DFT results

## monolayer SnSiSSe in the SnS structure (Si, S above, Sn, Se below), second-lowest form kept from a search in a 2×2 cell, on the polar form's lattice, space group P1
r²SCAN+rVV10 results
remark: not checked against measurements; only roughly relaxed, and may have returned to the polar or another known form
magnitude of the electrostatic potential step across it: 0.70 V
thickness between its outer atomic planes: 3.29 Å